Computed values

Compound	Space group	Case	Functional	Remark	Result
AlGa5N6	R3	-2.4% isotropic strain within the (0001) plane	PET-OMat-S (machine-learned potential)	-	energy relative to the unstrained cell 18.13 meV/atom; mean in-plane stress, positive in tension -10.84 GPa
BiPd2Y2Sb	R3m	-	PET-OMat-S (machine-learned potential)	without LO-TO splitting	highest zone-center phonon frequency 174 cm-1
Cd2AsI	R-3m	+1% isotropic strain within the (10-10) plane	DFT-PBEsol	-	density of states within about 0.2 eV of the Fermi level 0.235 states/eV per atom; mean Fermi velocity 6.393 10⁵ m/s; energy relative to the unstrained cell 0.954 meV/atom; mean in-plane stress, positive in tension 0.693 GPa
Sn5MgO6	Cm	-	DFT-PBE	-	volume 18.7 Å³/atom